{"compound": "Mn at the Σ11 (332)[1-10] STGB in bcc Mo", "system": "substituting for Mo 0.7 Å from the boundary plane, one solute atom per 0.93 nm²", "method": "DFT (r2SCAN)", "remark": "this method missed its lab check", "dopant or impurity segregation energy, bulk Mo substitutional site as zero (negative if trapped) [eV]": -0.51}
{"compound": "aqueous Si–N bond cleavage in Si(OH)3-NHSiH3 (Si3N4 cluster model) by H2O with the assistance of HF", "system": "3 further explicit waters, etchant at 1 mol/L, associative path", "method": "LC-ωPBE-D3(BJ)/SMD//B3LYP-D4", "remark": "this method missed its lab check; another of the molecules may react from a side branch more easily; ωB97M-V's Si-N barriers are far below those from measured etch rates", "Gibbs free energy barrier at 25 °C (largest rise from the reactants or any preceding minimum) [kJ/mol]": 52.6, "base-10 logarithm of the per-bond Eyring rate in s⁻¹ at 25 °C and an etchant concentration of 1 mol L⁻¹": 3.6}
{"compound": "β-Si3N4", "space_group": "P63/m", "system": "Mg on Si's site next to Si on N's site, on the N site with 3 Si neighbours at a mean 1.74 Å, net spin 0 μB at charge -1 and 1 μB at charge -2, in a metastable form at charge -1", "method": "DFT (r2SCAN)", "remark": "from an extrapolated curve; such barriers missed their lab check, and real ones can be far lower", "classical electron trapping barrier from configuration-coordinate potential energy curves, defect charge -1 before capture [eV]": 0.03}
{"compound": "4H-SiC", "space_group": "P63mc", "system": "Rh at an interstitial site, 4H polytype, charge +1, spin 1, about C3v symmetry, nucleus: Si with 4 C at 1.86 to 1.95 Å and 1 Rh at 2.57 Å, 2.57 Å from the atom with the most spin, mean of 3 alike", "method": "hybrid DFT (HSE06)", "remark": "the ground state is unsure; the isotropic part lacks core polarization", "isotropic ²⁹Si hyperfine parameter A_iso [MHz]": -11.7, "anisotropic part b of the silicon-29 hyperfine interaction (where A∥ = a + 2b) [MHz]": 0.79}
{"compound": "TiN(111)/Hf0.5Zr0.5O2 (orthorhombic)/TiN(111) + 5.6 O/nm²", "system": "Hf atom (bonded to 6 O at 2.00 to 2.28 Å; 2.1 Å from the defect's centre; 2.8 Å into the orthorhombic Hf0.5Zr0.5O2 from the electrode's outer plane that the polarization points towards) at an O vacancy (3.9 Å into the orthorhombic Hf0.5Zr0.5O2 from the electrode's outer plane that the polarization points towards) in a stack", "method": "LAK ΔSCF on r2SCAN geometries", "remark": "atoms' shifts narrowly missed their lab check; one small model of the interface; the oxide has a head-to-head domain wall; without the defect, a final state screened by an electron from the metal, up to 1 eV under the poorly screened one; a final state screened by an electron from the metal, up to 1 eV under the poorly screened one; the frozen core made Hf's shifts 21% too large in test molecules", "ΔBE (Hf 4f, same atom, with defect minus without) [eV]": -0.61}
{"compound": "In-Ga-Zn oxide (amorphous, 2:1:1 metal atomic ratio)", "system": "Zn atom (bonded to 4 O; 3.47 Å from the defect) at interstitial H (charge -1; as H on metal; nearest metals In at 1.8 Å, In at 1.9 Å, Zn at 2.7 Å, Zn at 3.0 Å and In at 3.2 Å)", "method": "DFT (r2SCAN)", "remark": "such values missed their lab check; a learned potential made the glass; usually not the lowest form at this charge", "QCC C_Q for Zn-67 [MHz]": 29.6, "EFG asymmetry parameter η": 0.42}
{"compound": "the reaction SiH2I* → SiHI* + H* on Co/Si-terminated CoSi2(110)", "method": "optB88-vdW//rev-vdW-DF2", "remark": "not checked against measurements", "surface reaction energy ΔE, each adsorbate in its own cell [eV]": 0.09}
{"compound": "zinc-blende GaAs", "space_group": "F-43m", "system": "Si on Ga's site next to a vacancy of Ga, charge -1, spin 1/2, about C1 symmetry, nucleus: Ga with 4 As at 2.45 to 2.48 Å, 2.45 Å from the atom with the most spin", "method": "DD-PBE0 on HSE06 geometries", "remark": "the isotropic part lacks core polarization", "⁶⁹Ga isotropic hyperfine coupling [MHz]": -24.8, "axial hyperfine coupling constant b of ⁶⁹Ga (with A∥ = a + 2b) [MHz]": 4.18}